Computed values

At the GGA-PBEsol level, CaWO3 (space group R-3c) shows a formation energy per atom of -2.40 eV per atom.

According to r²SCAN, trigonal AlSiCN (space group P3m1, No. 156) (at 2 GPa) has a volume change of -0.900 %.

According to rev-vdW-DF2, trigonal LaPtI (space group P-3m1, No. 164) (+2.25% biaxial strain in the (0001) plane) has a volume per atom of 33.8 Å^3/atom.

According to r²SCAN, rhombohedral In4LiI5 (space group R-3m, No. 166) has a calculated direct band gap of 1.707 eV.

At the GGA-PBEsol level, monoclinic Sr2CaSnTe4 (space group P2/m, No. 10) (remark: doubtful) shows an electron effective mass of 0.37 m0.

According to GGA-PBEsol, AlB2 (space group P6/mmm) has a volume per atom of 8.5 Å^3/atom.

At the DSH level, rhombohedral ordered Zn0.25Cd0.75O2 (space group R-3, No. 148) (remark: doubtful: the step to a band edge, which was taken from another method's bands, may not hold here) shows a calculated VBM–CBM gap of 4.68 eV.

At the GGA-PBEsol level, monoclinic V4Ni (space group C2/m, No. 12) (remark: without LO-TO splitting) shows a highest-frequency Γ mode without LO–TO splitting of 298 cm⁻¹.

According to r²SCAN, trigonal Al3PAs2 (space group P3m1, No. 156) (-1% uniaxial strain along [1-100]) has a strain energy of 0.864 meV atom⁻¹ and a uniaxial stress (tension positive) of -1.249 GPa.

At the HSE12s level, monoclinic LiAgIn2Se2S2 (space group C2, No. 5) shows an electron effective mass of 0.21 m0.

At the MACE-MPA-0 (machine-learned potential) level, Mg2AlGa3O8 (space group R-3m) shows a single-crystal elastic constant C44 of 67.41 GPa, a Poisson's ratio (Voigt–Reuss–Hill average) of 0.296, a speed of sound (longitudinal, polycrystalline) of 7.569 km s⁻¹, a speed of sound (shear waves, polycrystal) of 4.071 km s⁻¹ and a θD^el of 618.2 K.

At the GGA-PBEsol level, rhombohedral ordered Ga0.5Al0.5Sb (space group R3m, No. 160) shows a single-crystal elastic constant C44 of 25.06 GPa, a Poisson's ratio (Voigt–Reuss–Hill average) of 0.268, a HV (empirical estimate) of 4.186 GPa, a speed of sound (longitudinal, polycrystalline) of 4.259 km s⁻¹, a speed of sound (shear waves, polycrystal) of 2.398 km s⁻¹ and a θD^el of 257.7 K. Experiment gives Ga0.5Al0.5Sb (alloy, F-43m) a Knoop hardness of 335 kgf/mm² (polycrystal).

According to HSEsol+SOC, A15 Ti3Pt (-1% biaxial strain in the (111) plane) has a N(E) within ~0.2 eV of EF of 0.835 states/eV per atom, a strain energy of 2.245 meV atom⁻¹ and a mean biaxial stress (tension positive) of -2.390 GPa.

According to r²SCAN, AgCuSc2Se4 (space group I-42m) has a volumetric mass density of 4.650 g/cc, a mean nearest-neighbour (NN) spacing of 2.496 Å, a lattice constant a of 6.011 Å, a c lattice constant of 11.41 Å and a ⟨dNN⟩ (Sc site, 4-fold coordination) of 2.577 Å.

At the rev-vdW-DF2 level, orthorhombic In3AlP2N2 (space group Cmm2, No. 35) (remark: doubtful: it includes the strain energy of another functional's geometry) shows a formation energy per atom of -0.18 eV per atom.

At the r²SCAN level, rhombohedral In5Ga2Sb3As4 (space group R3m, No. 160) (-2.4% uniaxial strain along [0001]) shows an average transverse strain of 0.578 %.

At the rev-vdW-DF2 level, rhombohedral ordered Sn0.5Ge0.2Si0.3 (space group R3m, No. 160) shows a N(E) within ~0.2 eV of EF of 0.175 states/eV per atom.

According to optB88-vdW, tetragonal TiAlSe (space group P4/nmm, No. 129) has a N(E) within ~0.2 eV of EF of 0.698 states/eV per atom.

According to r²SCAN+rVV10, rhombohedral FrBiBr6 (space group R-3, No. 148) (+2.25% biaxial strain in the (11-20) plane) has a calculated direct band gap of 0.414 eV.

According to GGA-PBEsol, cubic TiOs2Sn (space group Fm-3m, No. 225) has a Poisson's ratio (Voigt–Reuss–Hill average) of 0.290, a speed of sound (longitudinal, polycrystalline) of 5.341 km s⁻¹, a speed of sound (shear waves, polycrystal) of 2.905 km s⁻¹ and a θD^el of 388.2 K.

At the optPBE-vdW level, WSeTe (space group C2/m) (-3% biaxial strain in the (100) plane, other dimensions held) shows a N(E) within ~0.2 eV of EF of 0.289 states/eV per atom, a strain energy of 28.72 meV atom⁻¹ and a mean biaxial stress (tension positive) of -6.247 GPa.

According to r²SCAN, rhombohedral Sr2Y (space group R-3m, No. 166) (remark: doubtful) has an intraband plasma energy for polarisation parallel to the basal plane of 2.222 eV.

According to r²SCAN, tetragonal LaNiGa3 (space group I-4m2, No. 119) has a N(E) within ~0.2 eV of EF of 0.482 states/eV per atom.

According to r²SCAN, trigonal ZrTi5N6 (space group P-3m1, No. 164) has a N(E) within ~0.4 eV of EF of 0.389 states/eV per atom.